C4Ta3Zr5 (Cm, no. 8) was studied in MS-PBEl (remark: doubtful: the cell and its end members may not have kept one structure), where its ΔH_mix relative to Ta2C (P-3m1) and Zr2C (P-3m1) equals 44.12 meV per atom.